Computed values

r2SCAN predicts that MgHg5ZnTe7 (R3m, rhombohedral) (remark: doubtful: two programs disagree under PBEsol) has a c lattice constant of 78.67 Å. r2SCAN gives TiNiGa (I4mm, tetragonal) an E_f of -0.44 eV atom⁻¹. optB88-vdW predicts that PtSe6Br2 (P-1) has an E_f of -0.19 eV atom⁻¹. r2SCAN-L predicts that HfTaGe (Ima2, orthorhombic) has a cell volume per atom of 17.9 Å³ per atom. sX-LDA predicts that PbP2Te4 (R-3m, rhombohedral) has a theoretical lowest direct bandgap of 0.700 eV. HSE06 gives ZrGeO4 (I-4m2, tetragonal) a theoretical VBM–CBM gap of 4.80 eV. r2SCAN predicts that V3ZnC2 (P63/mmc, hexagonal) has a phonon-limited basal-plane resistivity at 300 K of 31.84 μΩ·cm, a phonon-induced electrical resistivity in the c direction at 300 K of 61.40 μΩ·cm, a total EPC strength λ of 0.330 and a 300 K electron mean free path of 4.985 nm. r2SCAN predicts that Sr2TlTaO6 (Fm-3m, cubic) (remark: doubtful) has a mh* (harmonic average over directions) of 0.599 m₀.